Calculated properties

compound  system  theory  remark  result
the gas-phase reaction Ir(EtCp)(cod) → IrH(cod) + cyclo[C(CHCH3)CHCHCHCH]  cod: 1,5-cyclooctadiene  optB88-vdW//PBE0-D3(BJ)  not checked against measurements  enthalpy change for the reaction at 298 K 297.3 kJ/mol
gas-phase reaction SiCl3(CH2CH2CH3) + SiF(OSiH3)3 → SiFCl2(CH2CH2CH3) + SiCl(OSiH3)3  second reactant: a molecular model of a fluoride; surface modeled: silica  PW6B95-D3(BJ)//ωB97X-D3(BJ)  not checked against measurements  molar reaction enthalpy Δ$_{r}$H at T = 298 K 5.1 kJ/mol